Calculated properties

Calculations on Mg4RhPtSi2 [P-6m2] with r2SCAN yield a G of 69.8 GPa, a Young modulus of 171 GPa, a Poisson's ratio of 0.23, a mass per unit volume of 5.59 g cm⁻³, an inverse volume compressibility of 98.2 GPa and a universal anisotropy factor AU of 0.28. Calculations on Li2BaAs2 [I4/mmm, tetragonal] with HSE06 yield a computed minimum vertical gap between the valence and conduction bands of 1.07 eV and a computed electronic band gap Eg with SOC included of 0.58 eV. Calculations on YMg11Ag [C2/m, monoclinic] with r2SCAN yield an yttrium electric field gradient (Vzz) of -0.89 ×10²¹ V/m², an asymmetry parameter η of the Y EFG tensor of 0.82, a silver electric field gradient (Vzz) of -2.06 ×10²¹ V/m² and an asymmetry parameter η of the Ag EFG tensor of 0.65. Calculations on Sr2NdSbO6 [P2_1/c, monoclinic] with r2SCAN shifted to the HSE06 gap yield an index of refraction at 589 nm almost perpendicular to the ab-plane of 1.90, a refractive index along the b axis at 589 nm of 1.91 and a n(589 nm) at 9° from the a axis of 1.92. With r2SCAN+rVV10, we obtain for Rb3CeAc2Te6 [C2/m] a number of 5f electrons per actinium atom in filled states of 0.4, a DOS-weighted average of E − E_VBM over occupied Ac 5f states of -2.64 eV, a number of 5s electrons per tellurium atom in filled states of 1.7, a DOS-weighted average of E − E_VBM over occupied Te 5s states of -10.21 eV, a number of 5p electrons per tellurium atom in filled states of 4.8 and a DOS-weighted average of E − E_VBM over occupied Te 5p states of -1.87 eV. Calculations on Ti2Ta2VB6 [Cmmm, orthorhombic] with r2SCAN yield an imaginary dielectric function ε2 (interband only) at 3 eV of 15 and an imaginary dielectric function ε2 (interband only) at 5 eV of 10. With r2SCAN, we obtain for NbO-type tungsten mononitride a CIE L* of 75, a CIELAB red-green coordinate a* of -2, a CIELAB b* of -5 and a CIE 1976 a,b chroma of 5. With r2SCAN, we obtain for Pt6BBi2 [C2/m, monoclinic] a reflectivity at 450 nm of 60 %, a reflectivity at 550 nm of 61 %, a reflectivity at 633 nm of 59 % and a reflectivity at 650 nm of 59 %.